[r2SCAN+U shifted to the HSE06 gap] trigonal MgZnCoF6 (space group P-31c, no. 163): zero-frequency electronic refractive index = 1.49, ion-clamped dielectric constant = 2.21, optical constant n at 589 nm = 1.50, optical birefringence (λ → ∞) = 0.028, optical anisotropy Δn (589 nm) = 0.029, νd = 86
[r²SCAN] tetragonal SrEuTl2 (space group P4/mmm, no. 123): magnitude of the Eu spin magnetic moment with spin-orbit coupling = 6.88 μ_B
[r²SCAN] orthorhombic ordered Sr0.5Ca0.5Au5 (space group Pmmm, no. 47): ħω_p (intraband, unscreened) = 6.00 eV, minimum unscreened ħω_p over polarizations = 4.83 eV, localized surface plasmon resonance quality factor −ε1/ε2 at 633 nm = 0.36, fraction of incident sunlight absorbed by an opaque specimen = 32 %, T_lum (film thickness 10 nm) = 40 %, width of the photon-energy range with hyperbolic dispersion = 0.00 eV
[r²SCAN] MnNiCuGa (space group F-43m): Mn 3d PDOS at EF (states/eV/Mn atom) = 0.44, Ni 3d PDOS at EF (states/eV/Ni atom) = 0.47, Cu 3d PDOS at EF (states/eV/Cu atom) = 0.13, Ga 4s PDOS at EF (states/eV/Ga atom) = 0.057, Ga 4p PDOS at EF (states/eV/Ga atom) = 0.40
[r²SCAN] Sr3ScZn4 (space group P4/mmm): ħω_p (intraband, unscreened) = 3.72 eV, minimum unscreened ħω_p over polarizations = 1.84 eV, lowest plasmon energy = 11.01 eV, localized surface plasmon resonance quality factor −ε1/ε2 at 633 nm = 0.42, fraction of incident sunlight absorbed by an opaque specimen = 36 %, T_lum (film thickness 10 nm) = 38 %
[HSE06] orthorhombic OsNF3 (space group Cmcm, no. 63): computed smallest direct gap = 1.10 eV
[r²SCAN] Sm2Zn6Ge3 (space group P-62m): reflectivity at 450 nm = 62 %, reflectivity at 550 nm = 60 %, reflectivity at 633 nm = 60 %, reflectivity at 650 nm = 60 %
[r2SCAN+rVV10 shifted to the HSE06 gap] tetragonal BaSnF4 (space group P4/nmm, no. 129): absorption threshold for vertical transitions at α = 1 μm⁻¹ = 4.51 eV, computed E_onset − Eg = 0.11 eV, absorption threshold for vertical transitions at α = 10 μm⁻¹ = 4.53 eV, linear absorption coefficient (direct transitions, 589 nm) = 0.00 per μm, ideal PCE at 0.5 μm absorber thickness (direct transitions only) = 0.0 %
[r2SCAN+rVV10] monoclinic C14H12CuN8S2 (space group C2/c, no. 15): 3d orbital population per Cu atom (occupied states) = 9.2, Cu 3d-band center vs. VBM (occupied states) = -2.75 eV, 2p orbital population per C atom (occupied states) = 2.6, C 2p-band center vs. VBM (occupied states) = -5.47 eV, 2p orbital population per N atom (occupied states) = 3.5, N 2p-band center vs. VBM (occupied states) = -5.08 eV
[r2SCAN+rVV10 shifted to the HSE06 gap] triclinic SrSe4Br6 (space group P-1, no. 2): computed E_onset − Eg = 0.11 eV, absorption threshold for vertical transitions at α = 10 μm⁻¹ = 2.71 eV, linear absorption coefficient (direct transitions, 589 nm) = 0.00 per μm, ideal PCE at 0.5 μm absorber thickness (direct transitions only) = 11.9 %
[r²SCAN] tetragonal SrCu2(BO3)2 (space group I4/mcm, no. 140): average Bader charge of Sr = 1.69 e, average Bader charge of Cu = 1.17 e, average Bader charge of B = 2.41 e, average Bader charge of O = -1.47 e
[r²SCAN] hexagonal Co5Zn (space group P-62m, no. 189): 3d orbital population per Co atom (occupied states) = 7.8, mean energy of the filled cobalt 3d states measured from the Fermi level = -2.72 eV, 3d orbital population per Zn atom (occupied states) = 9.9, mean energy of the filled zinc 3d states measured from the Fermi level = -7.75 eV